GGA-PBE run on CaCdCo4O8 (space group F-43m, #216), at a pressure of 20 GPa (remark: doubtful) finished: harmonic mean of the directional hole effective masses = 5.112 m_0
optB88-vdW run on 24R-silicon carbide (space group R3m, #160), biaxial ε_∥ = -1.5%, (0001) plane finished: harmonic mean of the directional hole effective masses = 0.759 m_0 [measured: unstrained SiC (6H, P63mc): hole mass = 1 m_e]
GGA-PBE run on Ba2O6TiZr (space group Fm-3m, #225) (remark: doubtful) finished: harmonic mean of the directional hole effective masses = 1.246 m_0
GGA-PBEsol run on Cl3Cs2HfI3 (space group R3m, #160) finished: harmonic mean of the directional hole effective masses = 0.683 m_0
GGA-PBE run on HfZrO4 (space group Pc), +1% uniaxial strain along [001], other dimensions held finished: harmonic mean of the directional hole effective masses = 1.892 m_0, strain energy = 0.917 meV/atom, uniaxial stress (+ tensile, − compressive) = 2.955 GPa
PBE+U run on FeHf2KO6 (space group Amm2, #38) finished: harmonic mean of the directional hole effective masses = 1.790 m_0, highest spin moment of any atom = 4.163 Bohr magnetons
vdW-DF-C09 run on ScAlN2 (space group P4/mmm), +3% shear strain between [100] and [001] finished: harmonic mean of the directional hole effective masses = 0.318 m_0, strain energy = 5.729 meV/atom, shearing stress (τ) = 6.113 GPa
r²SCAN run on tantalum(V) oxide (space group Cm, #8), +1.6% axial strain in the [001] direction finished: harmonic mean of the directional hole effective masses = 2.280 m_0
GGA-PBEsol run on Y2Ga3N5 (space group I4/mmm) (remark: doubtful) finished: harmonic mean of the directional hole effective masses = 0.408 m_0
GGA-PBEsol run on O7ScSi2Y (space group C2, #5), biaxial ε_∥ = +2.4%, (001) plane (remark: doubtful: two programs disagree under PBEsol) finished: harmonic mean of the directional hole effective masses = 2.195 m_0
GGA-PBEsol run on GaInS3 (space group C2/m, #12), +1% (001) biaxial strain, out-of-plane dimension fixed (remark: doubtful) finished: harmonic mean of the directional hole effective masses = 1.004 m_0
GGA-PBEsol run on Hg4SSeTe2 (space group Cm, #8), in the In4Te2SeS lattice (remark: doubtful: the gap is so narrow that the bands may be inverted) finished: harmonic mean of the directional hole effective masses = 0.620 m_0
GGA-PBE run on hafnium titanate (space group Pnc2, #30) finished: harmonic mean of the directional hole effective masses = 1.504 m_0
GGA-PBEsol run on germanium(IV) nitride (space group P31c, #159), -2.25% strain along [1-100], no Poisson relaxation (remark: doubtful) finished: harmonic mean of the directional hole effective masses = 1.387 m_0, strain energy = 6.178 meV/atom
r²SCAN run on In6AlPAs6 (space group Cm) finished: harmonic mean of the directional hole effective masses = 0.087 m_0
GGA-PBEsol run on S3SeTeZn5 (space group C222_1, #20) finished: harmonic mean of the directional hole effective masses = 0.368 m_0, energy relative to the Imm2 ordering = -1.850 meV/atom
GGA-PBEsol run on rhombohedral Ba2BiO6Ta, -1% axial strain in the [0001] direction (remark: doubtful) finished: harmonic mean of the directional hole effective masses = 0.406 m_0
r²SCAN run on ZrMoO5 (space group I4mm) (remark: doubtful) finished: harmonic mean of the directional hole effective masses = 1.556 m_0
PBE+D3(BJ) run on Mo4S5Se3 (space group P3m1, #156), biaxial ε_∥ = +1.2%, (0001) plane (remark: doubtful: the gap is so narrow that the bands may be inverted) finished: harmonic mean of the directional hole effective masses = 0.831 m_0
GGA-PBEsol run on LiMn2NaO4 (space group P2, #3), -1% axial strain in the [001] direction finished: harmonic mean of the directional hole effective masses = 0.907 m_0, highest spin moment of any atom = 2.987 Bohr magnetons, strain energy = 0.584 meV/atom, uniaxial stress (+ tensile, − compressive) = -1.850 GPa
GGA-PBEsol run on HfZr3O8 (space group P1) (remark: doubtful) finished: harmonic mean of the directional hole effective masses = 2.699 m_0
GGA-PBEsol run on NbO6ScSr2 (space group P4/mmm, #123) (remark: doubtful) finished: harmonic mean of the directional hole effective masses = 1.426 m_0
PBE+rVV10L run on fluorite TiO2 (space group Fm-3m) finished: harmonic mean of the directional hole effective masses = 0.572 m_0 [measured: TiO2 (anatase, I41/amd): hole mass = 0.8 m_e (298 K)]
r2SCAN+D3(BJ) run on SbSI (space group Pnma), +2.25% uniaxial strain along [001] finished: harmonic mean of the directional hole effective masses = 0.587 m_0